Calculated properties

At the HSE06 with spin-orbit coupling where it matters, at 300 K level, Ga3AlN4 in Cmcm (carriers: holes) shows a density of states effective mass of holes calculated with the HSE06 hybrid functional of 2.33 mₑ.

According to HSE06 with spin-orbit coupling where it matters, at 300 K, ZnAl2As2Te in Cc, #9 has a density of states effective mass of holes calculated with the HSE06 hybrid functional of 0.60 mₑ.

According to HSE06 with spin-orbit coupling where it matters, at 300 K, RaAgAuGeS4 in P21, #4 has a density of states effective mass of holes calculated with the HSE06 hybrid functional of 0.61 mₑ.

According to HSE06 with spin-orbit coupling where it matters, at 300 K, Cu2Al2Te3Se in C2, #5 (carriers: holes) has a density of states effective mass of holes calculated with the HSE06 hybrid functional of 0.52 mₑ.

According to HSE06 with spin-orbit coupling where it matters, at 300 K, Ca3Al2As2P2 in C2/c, #15 (carriers: holes) has a density of states effective mass of holes calculated with the HSE06 hybrid functional of 0.43 mₑ.

According to HSE06 with spin-orbit coupling where it matters, at 300 K, Mg2ZnTe3 in Imm2, #44 has a density of states effective mass of holes calculated with the HSE06 hybrid functional of 0.94 mₑ.

At the HSE06 level, beta-ZnP2 in P21/c shows a density of states effective mass of holes calculated with the HSE06 hybrid functional of 1.19 mₑ, a valence band complexity factor Nv*K* from HSE06 of 4.3, a minimum effective mass of holes over all directions at the HSE06 level of 0.18 mₑ, a HSE06-calculated hole mass mh along the highest-mass direction of 7.22 mₑ, a minimum vertical separation between the two highest valence bands near the VBM (HSE06) of 0.00 eV and an assured Nv*K* for holes (HSE06) of 4.3.

At the HSE06 with spin-orbit coupling where it matters, at 300 K level, Mg6SbAsN2 in P4/mmm, #123 shows a density of states effective mass of holes calculated with the HSE06 hybrid functional of 0.45 mₑ.

According to HSE06 with spin-orbit coupling where it matters, at 300 K, In2AlP3 in Cc, #9 has a density of states effective mass of holes calculated with the HSE06 hybrid functional of 0.88 mₑ.

According to HSE06 with spin-orbit coupling where it matters, at 300 K, ThHfN2Te in I-4m2, #119 has a density of states effective mass of holes calculated with the HSE06 hybrid functional of 2.91 mₑ.

According to HSE06 with spin-orbit coupling where it matters, at 300 K, zincblende beryllium selenide in F-43m, #216 has a density of states effective mass of holes calculated with the HSE06 hybrid functional of 0.90 mₑ.

According to HSE06 with spin-orbit coupling where it matters, at 300 K, RaH2 in Fm-3m, #225 has a density of states effective mass of holes calculated with the HSE06 hybrid functional of 0.54 mₑ.

At the HSE06 with spin-orbit coupling where it matters, at 300 K level, TlGeCl3 in P212121, #19 shows a density of states effective mass of holes calculated with the HSE06 hybrid functional of 1.62 mₑ.

According to HSE06 with spin-orbit coupling where it matters, at 300 K, CuAlSi2P4 in I-4, #82 has a density of states effective mass of holes calculated with the HSE06 hybrid functional of 0.91 mₑ.

At the HSE06 with spin-orbit coupling where it matters, at 300 K level, Be4TeS3 in Pmc21, #26 (carriers: holes) shows a density of states effective mass of holes calculated with the HSE06 hybrid functional of 0.73 mₑ.

At the HSE06 with spin-orbit coupling where it matters, at 300 K level, cadmium germanium nitride in I-42d, #122 shows a density of states effective mass of holes calculated with the HSE06 hybrid functional of 1.55 mₑ.

At the HSE06 with spin-orbit coupling where it matters, at 300 K level, zinc silicon phosphide in Pna21, #33 shows a density of states effective mass of holes calculated with the HSE06 hybrid functional of 0.62 mₑ.

At the HSE06 with spin-orbit coupling where it matters, at 300 K level, indium monoselenide in Pnnm, #58 (carriers: holes) shows a density of states effective mass of holes calculated with the HSE06 hybrid functional of 0.99 mₑ.

According to HSE06 with spin-orbit coupling where it matters, at 300 K, CuGa3P2S2 in Pmc21, #26 (carriers: holes) has a density of states effective mass of holes calculated with the HSE06 hybrid functional of 1.14 mₑ.

At the HSE06 with spin-orbit coupling where it matters, at 300 K level, Mg2CdZn2S5 in P21, #4 shows a density of states effective mass of holes calculated with the HSE06 hybrid functional of 1.93 mₑ.

According to HSE06 with spin-orbit coupling where it matters, at 300 K, Mg3Be4Te7 in C2, #5 has a density of states effective mass of holes calculated with the HSE06 hybrid functional of 0.62 mₑ.

According to HSE06 with spin-orbit coupling where it matters, at 300 K, MgHg2Te3 in Cc, #9 has a density of states effective mass of holes calculated with the HSE06 hybrid functional of 0.73 mₑ.

At the HSE06 with spin-orbit coupling where it matters, at 300 K level, AgZnAlTe3 in C2221, #20 (carriers: holes) shows a density of states effective mass of holes calculated with the HSE06 hybrid functional of 0.45 mₑ.